Computed values

| crystal | case | functional | remark | result |
|---|---|---|---|---|
| HfO2(-111) (monoclinic, hydroxylated, 2.3 terminal OH nm⁻² + 2.3 bridging OH nm⁻²) | C atom (bonded to 3 H and N; one of 6 alike) of intact adsorbed SiH(NMe2)3, surface coverage 0.76 nm⁻² | PBEsol ΔSCF on r2SCAN+rVV10 geometries | not checked against measurements | core-level C 1s binding-energy shift (relative to C bonded to 3 H and N in gaseous SiH(NMe2)3) -0.67 eV |
| (OH + H)/Si(100)-(2×1) (one pair per dimer, all OH on one side of the row) | C atom (in a molecule with no bond to the surface; bonded to 3 H and C) of intact adsorbed EtOH, surface coverage 0.85 nm⁻² | HSE06 ΔSCF on r2SCAN+rVV10 geometries | not checked against measurements | core-level C 1s binding-energy shift (relative to C bonded to 3 H and C in gaseous EtOH) -1.23 eV |